First-principles data

[r²SCAN] reduced-density amorphous InGaZnO4 (ρ = 4.75 g cm⁻³), O atom (bonded to 2 In and 1 Ga; 3.87 Å from the defect) at an O vacancy holding two H (charge +2; as one H on metal and a hydroxyl; the missing O was bonded to 1 Ga and 2 Zn; nearest metals Ga at 1.8 Å, Zn at 2.5 Å, Zn at 2.8 Å, In at 3.1 Å and Ga at 3.7 Å) (remark: such values missed their lab check; a learned potential made the glass): quadrupole coupling C_Q of ¹⁷O = -4.38 MHz, field-gradient asymmetry η = 0.87